First-principles data

Q: What does GFN1-xTB (tight binding) give for ZrSi4GeN8 (space group I-4) (-0.8% biaxial strain in the (001) plane)?
A: The energy relative to the unstrained cell is 0.806 meV/atom and the mean in-plane stress, positive in tension is -1.428 GPa.

Task: estimate the DFT (LDA) result for ordered Sn0.2Si0.8C (space group No. 156).
Answer: formation energy 0.07 eV per atom

Q: What does PET-OMat-S (machine-learned potential) give for ordered Ge0.25Si0.75 (space group No. 160) (+1.5% biaxial strain in the (0001) plane)?
A: The energy relative to the unstrained cell is 5.567 meV/atom and the mean in-plane stress, positive in tension is 2.732 GPa.

Q: What does DFT (LDA) give for alpha-BeCl2 (space group Ibam) (-2% biaxial strain in the (100) plane)?
A: The hole mass (harmonic mean over directions) is 2.996 m_e.

Task: estimate the DFT-PBE result for CoPtRuSi6 (space group No. 156) (on the lattice of RuCoNiSi6).
Answer: mean distance to the nearest neighbour 2.314 Å and mean distance from the Pt site to its 8 nearest neighbours 2.444 Å

Q: What does MACE-MPA-0 (machine-learned potential) give for Pb2ScNbO6 (space group P4/mmm)?
A: The formation energy is -2.37 eV per atom.

Q: What does GFN1-xTB (tight binding) give for ordered Si0.125Ge0.875 (space group No. 38) (-1% uniaxial strain along [010])?
A: The energy relative to the unstrained cell is 0.717 meV/atom and the uniaxial stress, positive in tension is -0.965 GPa.

Q: What does DFT (LDA) give for Bi2Ga2GeS7 (space group No. 164) (remark: doubtful: it includes the strain energy of another functional's geometry)?
A: The formation energy is -0.44 eV per atom.

Q: What does DFT-PBEsol give for sodium chromite (NaCrO2) (space group No. 12)?
A: The volume is 10.0 Å³ per atom.

Task: estimate the DFT-PBEsol result for Co3Ir3MoTi (space group No. 115) (-1% biaxial strain in the (001) plane).
Answer: volume 12.6 Å³ per atom

Q: What does PET-OMAD-S+D3(BJ) (machine-learned potential) give for tin tetrafluoride (SnF4) (space group No. 139) (-0.8% biaxial strain in the (001) plane)?
A: The energy relative to the unstrained cell is 1.524 meV/atom and the mean in-plane stress, positive in tension is -2.380 GPa.

Q: What does DFT-r2SCAN give for Co2NiSi6 (space group No. 63) (remark: doubtful: it includes the strain energy of another functional's geometry)?
A: The energy relative to the I4/mmm order is -3.491 meV/atom.

Task: estimate the DFT-HSE06 result for lanthanum yttrium oxide (LaYO3) (space group No. 156) (on the lattice of LaScO3).
Answer: calculated band gap 5.74 eV

Task: estimate the HSE06@PBE result for PdPtSSe3 (space group No. 4) (-1.5% uniaxial strain along [010]).
Answer: calculated band gap 1.14 eV

Task: estimate the PBE+D3(BJ) result for ordered WS0.5Se1.5 (space group No. 156).
Answer: volume 19.2 Å³ per atom

Task: estimate the DFT-PBE result for an atomically thin sheet of S2Sb2SnTe2 (+1% biaxial strain in its plane) (remark: doubtful).
Answer: mean electron effective mass 0.30 electron masses

Task: estimate the DFT-PBEsol result for Ce3HfO8 (space group C2/m).
Answer: volume 12.5 Å³ per atom

Task: estimate the DFT-PBEsol result for ordered ZnS0.8Se0.2 (space group No. 160).
Answer: mean electron effective mass 0.15 electron masses

Task: estimate the MACE-MPA-0 (machine-learned potential) result for B2Ir3Pt3Zr2 (space group No. 99) (remark: doubtful: it relaxed to a cell whose proportions differ from the given one's by over 8%).
Answer: lowest optical phonon at the zone centre (negative if imaginary) 32.90 cm⁻¹

Q: What does DFT-PBE give for iridium dioxide (IrO2) (space group No. 225) (on the lattice of HfO2)?
A: The mean distance to the nearest neighbour is 2.196 Å and the mean distance from the Ir site to its 8 nearest neighbours is 2.196 Å.

Task: estimate the DFT-PBEsol result for CoFe3Ni2 (space group No. 156).
Answer: formation energy 0.02 eV per atom

Measurements on unstrained TiO2 (rutile, P42/mnm) find a static permittivity of 173 (single crystal, along the principal crystal axis).
Task: estimate the DFT-r2SCAN result for rutile (titania) (-0.5% biaxial strain in the (001) plane).
Answer: static dielectric constant 349.7

Q: What does DFT-r2SCAN give for Bi5Ga6Sb (space group No. 25) (+0.8% uniaxial strain along [100])?
A: The lattice constant a is 4.503 Å, the lattice constant b is 13.45 Å, the lattice constant c is 6.264 Å, the density is 6.939 g/cm³, the mean distance to the nearest neighbour is 2.724 Å and the shortest distance from Bi to its first shell of neighbours is 2.743 Å.

Task: estimate the PET-OMAD-S (machine-learned potential) result for Cr3O (space group No. 163) (remark: without LO-TO splitting).
Answer: highest zone-center phonon frequency 494 cm⁻¹